{"formula": "Ca₂NCl (11-20) surface", "sg": "R-3m", "case": "thickness t = 7.2 Å", "xc": "GGA-PBE", "calculated band-gap energy [eV]": 1.5}
{"formula": "Bi₄SSe₃Te₂", "sg": "C2/m", "case": "nanosheet, thickness of 2 layers", "xc": "PBE0@PBE", "calculated band-gap energy [eV]": 1.2}
{"formula": "BAl₃N₄", "sg": "Pm", "xc": "HSE06@PBE", "calculated band-gap energy [eV]": 5.3}
{"formula": "WMo", "sg": "Cmme", "xc": "GGA-PBEsol", "calculated band-gap energy [eV]": 0.0}
{"formula": "NiCu", "sg": "P-6m2", "case": "(11-20) surface, 6.2 Å film", "xc": "optB88-vdW", "calculated band-gap energy [eV]": 0.0}
{"formula": "zincblende CdO", "xc": "PBE0", "calculated band-gap energy [eV]": 1.7, "experiment": "CdO (Fm-3m): optical gap = 2.5 eV"}
{"formula": "TiGe₃O₈", "sg": "Imm2", "xc": "r²SCAN+rVV10", "calculated band-gap energy [eV]": 2.4}
{"formula": "Sc₂S₂Se", "sg": "I-4m2", "xc": "HSE06+D3(BJ)", "calculated band-gap energy [eV]": 1.3}
{"formula": "SiO₂ (100) surface", "sg": "P2₁", "case": "thickness t = 4.4 Å", "xc": "revTPSS", "calculated band-gap energy [eV]": 5.8, "experiment": "bulk SiO2 (hexagonal, P3121): band gap = 8.9 eV (direct)"}
{"formula": "Pb₄SnS₃Te₂ (010) surface", "sg": "I4mm", "case": "thickness t = 6.2 Å", "xc": "optB88-vdW", "calculated band-gap energy [eV]": 0.7}
{"formula": "Al₂BAs₃ (11-20) surface", "sg": "P3m1", "case": "thickness t = 7.6 Å", "xc": "HSE06@PBE", "calculated band-gap energy [eV]": 1.5}
{"formula": "In3As2Sb", "sg": "P3m1", "case": "(11-20) surface, 8.8 Å film", "xc": "HSE", "calculated band-gap energy [eV]": 1.4}
{"formula": "beta-Ge₃N₄ (0001) surface", "case": "thickness t = 7.7 Å", "xc": "PW91", "calculated band-gap energy [eV]": 0.7}
{"formula": "Sn3Ge", "sg": "I-42d", "xc": "GGA-PBE", "calculated band-gap energy [eV]": 0.0}
{"formula": "3R-MoS2", "sg": "R3m", "case": "sheet, 1 layer", "xc": "PBE+D3(BJ)", "calculated band-gap energy [eV]": 1.8}
{"formula": "CdZn₂S₂Se (100) surface", "sg": "Imm2", "case": "thickness t = 4.0 Å", "xc": "PBE+D4", "calculated band-gap energy [eV]": 2.3}